Simulation summary

pseudobrookite Fe$_2$TiO$_5$ by r2SCAN+U -> net magnetic moment μ 0.0 μ_B/atom
Tb2Ni2In [Cmmm] by r2SCAN -> 5d-projected local density of states at the Fermi level per eV per terbium atom 0.50, 3d-projected local density of states at the Fermi level per eV per nickel atom 0.40, 5s-projected local density of states at the Fermi level per eV per indium atom 0.041, 5p-projected local density of states at the Fermi level per eV per indium atom 0.44
ZnCrO$_3$ [C2/c, #15] by HSE06 -> calculated min. direct gap 1.77 eV
SrAl$_2$Sb$_2$O$_7$ [R32, #155] by r2SCAN -> electron effective mass m$_n$* (density of states) 3.4 m_0, conduction band effective density of states N$_c$ at 300 K 1.6e+20 cm^-3, energy separation between the two lowest conduction bands 1.31 eV, hole effective mass m$_h$* 2.3 m_0, hole DOS mass m$_{dh}$ 2.4 m_0, effective density of states in the valence band at 300 K 9.6e+19 cm^-3
Sc$_3$Co$_2$Ge$_3$ [Cmcm, #63] by r2SCAN -> 3d-projected local density of states at the Fermi level per eV per scandium atom 0.38, 3d-projected local density of states at the Fermi level per eV per cobalt atom 0.52, 4s-projected local density of states at the Fermi level per eV per germanium atom 0.008, 4p-projected local density of states at the Fermi level per eV per germanium atom 0.15
Pd$_{15}$PtIn$_4$ [P4/mmm, #123] by r2SCAN -> formation enthalpy -0.4 eV per atom
NaNiAsO$_4$ [R$\bar{3}$, #148] by r2SCAN+U -> electron effective mass m$_n$* (density of states) 0.45 m_0, conduction band effective density of states N$_c$ at 300 K 7.7e+18 cm^-3, splitting between the lowest CB and the next like-spin CB 0.58 eV, hole effective mass m$_h$* 11 m_0, hole DOS mass m$_{dh}$ 11 m_0, effective density of states in the valence band at 300 K 9.1e+20 cm^-3
C5H8AgBrN2 [C2/c] by r2SCAN+rVV10 -> C–H nearest-neighbor distance 1.08 angstrom, C–N nearest-neighbor distance 1.32 angstrom, Ag–N nearest-neighbor distance 2.25 angstrom, Ag–Br nearest-neighbor distance 2.75 angstrom
La$_3$Ni$_2$In$_3$ [C2/m, #12] by r2SCAN -> mean Bader basin volume V$_{Bader}$ of La 24.7 Å³, mean Bader basin volume V$_{Bader}$ of Ni 18.2 Å³, mean Bader basin volume V$_{Bader}$ of In 29.8 Å³
rocksalt GeSe by HSE06 with spin–orbit coupling -> electron effective mass m* 0.14 m_0
Zn2NiTeO6 [C2/c] by r2SCAN+U -> electron effective mass m* 0.27 m_0
Sr$_{10}$Co$_2$Fe$_3$Mo$_5$O$_{30}$ [P$\bar{1}$, #2] by r2SCAN+U -> formation enthalpy -2.5 eV per atom
Sr$_5$Pt$_2$Ag$_2$ [Cmce, #64] by r2SCAN -> 4d-projected local density of states at the Fermi level per eV per strontium atom 0.47, 5d-projected local density of states at the Fermi level per eV per platinum atom 0.12, 4d-projected local density of states at the Fermi level per eV per silver atom 0.016
VNi$_2$Ru [I$\bar{4}$m2, #119] by r2SCAN -> net magnetic moment μ 0.2 μ_B/atom
Ti2TaPd3 [Cmmm] by r2SCAN -> rigidity modulus 64.4 GPa, elastic modulus (E) 173 GPa, transverse contraction ratio 0.34, mass density 10.6 g/cm^3, B 178 GPa, universal anisotropic index 1.5
CaRhSb$_2$ [R3m, #160] by r2SCAN+rVV10 -> formation enthalpy -0.7 eV per atom